Compound & Space group & Method & Result \\
\hline
YRhSn$_2$ & Cmcm, #63 & DFT-r2SCAN & real relative permittivity (n² − k²) at 633 nm 1.7; imaginary dielectric function ε$_2$(633 nm) 19 \\
Hf$_3$Zr$_3$AuSb$_2$ & P$\bar{6}$2m, #189 & DFT-r2SCAN & resistivity–mean free path product along the worst axis 83.6 ×10⁻¹⁶ Ω m² \\
Sr2Rh3Si & R-3m & DFT-r2SCAN & electric field gradient V$_{zz}$ at Sr 3.54 ×10²¹ V/m²; strontium electric field gradient (EFG) asymmetry parameter 0.00; unsigned quadrupole coupling constant (QCC) of Sr 26.1 MHz; highest Sr NQR frequency 4.35 MHz; electric field gradient V$_{zz}$ at Rh -8.72 ×10²¹ V/m²; rhodium electric field gradient (EFG) asymmetry parameter 0.50 \\
BaFePoO6 & C2 & r2SCAN+U & depth of the opposite-spin VBM below the overall VBM 0.79 eV; conduction band edge splitting ΔE$_c$ between spin channels 0.21 eV \\
Sr$_5$Au$_2$Bi$_5$ & C2/m, #12 & r2SCAN+rVV10 & first-neighbor distance r(Au–Bi) 2.82 Å; Bi–Bi nearest-neighbor distance 3.21 Å; first-neighbor distance r(Sr–Au) 3.38 Å; first-neighbor distance r(Sr–Bi) 3.40 Å \\
dicalcium stannide & Pnma, #62 & DFT-r2SCAN & VB1–VB2 splitting 0.59 eV \\
VZn & P2$_1$/m, #11 & DFT-r2SCAN & electronic density of states at the Fermi level N(E$_F$) 0.54 per eV per atom \\
N$_2$H$_9$InP$_2$O$_8$ & Fdd2, #43 & DFT-r2SCAN & electric field gradient V$_{zz}$ at N -0.81 ×10²¹ V/m²; nitrogen electric field gradient (EFG) asymmetry parameter 0.44; unsigned quadrupole coupling constant (QCC) of N 0.400 MHz; highest N NQR frequency 0.344 MHz; electric field gradient V$_{zz}$ at In 4.23 ×10²¹ V/m²; indium electric field gradient (EFG) asymmetry parameter 0.01 \\
anti-PbCl2-type rubidium telluride & - & r2SCAN+rVV10 & formation energy per atom -1.20 eV/atom \\
Sc$_4$HfIr$_5$ & P4/mmm, #123 & DFT-r2SCAN & σ$_{abs}$/V for a small spherical nanoparticle in water at λ = 400–700 nm 20 μm²/μm³; σ$_{abs}$/V for a small spherical nanoparticle in water at λ = 700–1350 nm 3.7 μm²/μm³ \\
Ag$_3$ZnSn & P2$_1$/m, #11 & DFT-r2SCAN & number of 5p electrons per tin atom in filled states 3.1; occupied Sn 5p band center relative to the Fermi level -2.91 eV \\
TiFeCoSn & F-43m & DFT-r2SCAN & calculated band gap 0.00 eV \\
RbSr$_2$OsO$_5$ & Immm, #71 & DFT-r2SCAN & magnitude of the Os spin magnetic moment with spin-orbit coupling 1.18 μ_B \\
LaIrZnAl & R3m & DFT-r2SCAN & total spin mag. moment incl. SO coupling 0.19 μB per formula unit \\
Y$_4$Co$_3$Ge$_8$ & Pmm2, #25 & DFT-r2SCAN & avg. Bader vol. (Y) 15.5 Å³; avg. Bader vol. (Co) 14.2 Å³; avg. Bader vol. (Ge) 21.1 Å³ \\
AgSnAsS$_4$ & Imma, #74 & DFT-r2SCAN & K/G 3.17; longitudinal wave velocity 4.61 km s⁻¹; shear wave velocity 2.17 km s⁻¹; Debye-averaged speed of sound 2.44 km s⁻¹; Debye temp. 259 K; minimal lattice thermal conductivity (k$_{min}$) 0.63 W m⁻¹ K⁻¹ \\